Simulation summary

compound	system	theory	outward normal displacement of H at t = 1.98 fs [Å]	outward normal displacement of H at t = 4.35 fs [Å]	outward normal displacement of H at t = 7.54 fs [Å]	outward normal displacement of H at t = 11.76 fs [Å]	outward normal displacement of H at t = 18.93 fs [Å]
H-terminated Si(111) with an additional 3.5 H per nm²	recoil ejection of H from the surface, kick along the outward normal to the H atom, which has 1 H-Si bond to the surface and is outermost, 1.15 nm² cell at 0 K, one trajectory after a recoil of 4.112 eV	r2SCAN molecular dynamics	0.54	1.06	1.55	2.00	2.55